Computed values

PET-MAD-S 1.6 (machine-learned potential) predicts that SrCaZr2O6 (Pmn21) has a SrZrO$_3$–CaZrO$_3$ mixing energy (Pnma endmembers as reference) of 8.492 meV/atom.
rSCAN predicts that monoclinic strontium calcium zirconium oxide Sr$_3$CaZr$_4$O$_{12}$ (Pm) (remark: doubtful: it includes the strain energy of another functional's geometry) has a SrZrO$_3$–CaZrO$_3$ mixing energy (Pnma endmembers as reference) of 7.012 meV/atom.
PET-MAD-S 1.6 (machine-learned potential) predicts that monoclinic strontium calcium zirconium oxide SrCa$_3$Zr$_4$O$_{12}$ (Pm) has a SrZrO$_3$–CaZrO$_3$ mixing energy (Pnma endmembers as reference) of 6.857 meV/atom.